[r2SCAN] low-density a-InGaZnO4 (ρ = 5.53 g/cm³), In atom (neighbours O at 2.07, 2.09, 2.28, 2.37 and 2.37 Å; nearest metal Zn at 3.14 Å; 2.11 Å from the defect) with the most spin in its sphere at an O vacancy (charge +1; the missing O was bonded to 2 In and 1 Zn; nearest metals In at 2.1 Å, In at 2.1 Å, Zn at 2.7 Å, Zn at 3.6 Å and Zn at 3.7 Å) (remark: not checked against measurements; a learned potential made the glass; it may ionize in a larger cell; this method's Ga and In couplings were 30 to 70% too small in two measured radicals; the isotropic part lacks core polarization; this form is never the stable one in HSE06): isotropic ¹¹⁵In HFCC = 2487 MHz, ¹¹⁵In hyperfine coupling tensor principal component (smallest in magnitude) = 2438 MHz, principal hyperfine parameter Aii of ¹¹⁵In (second largest in magnitude) = 2441 MHz, principal ¹¹⁵In hyperfine coupling constant of greatest magnitude = 2582 MHz